Calculated properties

crystal  symmetry  method  ω_LO,max [cm^-1]  measured
RbCdAuS2  Pcca, #54  r²SCAN and r²SCAN+rVV10  349  -
NbNiGa  F-43m  r2SCAN  304  -
Na6WP4  P63mc, #186  r2SCAN  434  -
SrAgP  P63/mmc  r2SCAN  275  -
Sr2CaAsN  P4/mmm  r²SCAN and r²SCAN+rVV10  424  -
Ba2LaSbO6  R-3  r2SCAN  680  -
BaGaTaO5  C2/c, #15  r2SCAN  775  -
Cd2BeO3  Cmc21, #36  r2SCAN  823  -
Cr2TeO6  P42/mnm  r²SCAN+U and HSE06  811  -
BaCaPdO3  C2/m, #12  r2SCAN  710  -
La2ThS5  Pnma, #62  r2SCAN  337  -
MoO2(NO3)2  P21/c, #14  r²SCAN and r²SCAN+rVV10  1712  -
FeTiO3  P1, #1  r²SCAN+U and HSE06  777  -
YMoN3  C2/c, #15  r2SCAN  1012  -
4H-AlN  -  r2SCAN  917  AlN (wurtzite, P63mc): zone-centre LO phonon = 917 cm⁻¹ (E1)
Ba2BiIrO6  P-1, #2  PBEsol+U  587  -
BaTeS3  Pnma, #62  r²SCAN and r²SCAN+rVV10  371  -
KSrNb2O6F  Immm, #71  r2SCAN  948  -
In7IrVO8  F-43m, #216  r²SCAN+U and HSE06  639  -
Ba2Gd2Si4O13  C2/c, #15  r²SCAN and HSE06  1093  -
FePO4·2H2O  P21/c, #14  r²SCAN+U and HSE06  3547  -
filled skutterudite CeFe4P12  Im-3  r2SCAN  442  -
SrV3O7  Pmmn  PBEsol+U  1048  -
Ag2HgI4  P-42m, #111  r²SCAN and r²SCAN+rVV10  129  -
TlIn5S6  P21/m, #11  r²SCAN and r²SCAN+rVV10  331  -
CrON  C2/m, #12  r²SCAN and PBEsol+U  644  -
Ho3GaO6  Cmc21, #36  r2SCAN  692  -
SrMnHfN3  P21/m, #11  r²SCAN+U and HSE06  773  -
RbAu  Pm-3m, #221  r2SCAN  90  -
Sn2Te5  C2/m, #12  r²SCAN and r²SCAN+rVV10  176  -
Sr2MgBiSb  Cmc21  r²SCAN and r²SCAN+rVV10  264  -
Li3VO4  Pmn21, #31  r2SCAN  940  -